formula & symmetry & method & imaginary dielectric function ε$_2$ (interband only) at 3 eV & imaginary dielectric function ε$_2$ (interband only) at 5 eV \\
\hline
Ca$_6$Ag$_5$Ga & Cmmm, No. 65 & r²SCAN & 5.1 & 3.5 \\